When CuF6Sn (P-1, #2) (face: (1 1 1)) is calculated with r²SCAN+rVV10, the surface energy of the most stable (111) termination is 0.49 J/m2.
When CNS2Sc4 (P2/m, #10) (face: (1 1 1)) is calculated with r²SCAN+rVV10, the surface energy of the most stable (111) termination is 1.13 J/m2 and the WF of the (111) termination with the lowest surface energy is 2.96 eV.
When AcAs (Fm-3m, #225) is calculated with r²SCAN+rVV10, the surface energy of the most stable (111) termination is 1.53 J/m2.
When Hf3NZn3 (Fd-3m, #227) (face: (1 1 1)) is calculated with r2SCAN meta-GGA, the surface energy of the most stable (111) termination is 1.74 J/m2.